r2SCAN+SOC gives the (0001) facet of Pt4Ag (R-3m) (11.6 Å thick) a work function of 5.80 eV. HLE16 gives the (100) facet of BaSrMgAs2 (Cmc21) (9.0 Å thick) an electron affinity of 2.57 eV.